We ran a mean-field microkinetic model on optB88-vdW//rev-vdW-DF2 (worse than guessing on published processes) on thermal ALD of NiSi on Ni/Si-terminated NiSi(111) using Ni(CH<sub>2</sub>CHCH<sub>2</sub>)<sub>2</sub> and then SiH<sub>4</sub> (doses: 10 Pa for 2 s then 100 Pa for 10 s, with 5 s purges) (remark: this model missed its lab check; growth from the precursor alone may be false; the model has no sink for the precursor's carbon, so any that stays limits growth; no growth of NiSi, with solid C favoured; that may be false, as this functional puts deposition too far uphill) and found that its net GPC (Ni, 100 °C) is 0.00 atoms/nm² and its net GPC (Si, 100 °C) is 0.00 atoms/nm². When Ni(CH<sub>2</sub>CHCH<sub>2</sub>)<sub>2</sub>/SiH<sub>3</sub>CH<sub>3</sub> thermal ALD of NiSi<sub>2</sub> (Ni(CH<sub>2</sub>CHCH<sub>2</sub>)<sub>2</sub> dosed first) on Si-terminated NiSi<sub>2</sub>(111) (doses: 10 Pa for 2 s then 100 Pa for 10 s, with 5 s purges) is calculated with a mean-field microkinetic model on r²SCAN+rVV10//rev-vdW-DF2 (worse than guessing on published processes) (remark: this model missed its lab check; growth from the precursor alone may be false; the model has no sink for the precursor's carbon, so any that stays limits growth; saturation is unsure, as dense layers rebuild the surface; self-limited growth, off the film's composition, with solid C favoured), the net GPC (Ni, 200 °C) is 1.2 atoms/nm² and the net GPC (Si, 200 °C) is 0.58 atoms/nm². When thermal ALD of Ni2Si on Ni-terminated δ-Ni2Si(100) (axes b < a < c) from Ni(iPr-amd)2, then Si2Cl6, then H2 (doses: 10 Pa for 2 s then 100 Pa for 10 s then 100 Pa for 10 s, with 5 s purges, iPr-amd: N,N'-diisopropylacetamidinate) is calculated with a mean-field microkinetic model on rev-vdW-DF2 (worse than guessing on published processes) (remark: this model missed its lab check; growth from the precursor alone may be false; the model has no sink for the precursor's carbon, so any that stays limits growth; unlimited, CVD-like growth from an endless supply of gas, off the film's composition, with solid C favoured), the net GPC (Ni, 200 °C) is 31 atoms/nm², the net GPC (Si, 200 °C) is 0.72 atoms/nm², the net GPC (Ni, 300 °C) is 39 atoms/nm² and the net GPC (Si, 300 °C) is 2.1 atoms/nm².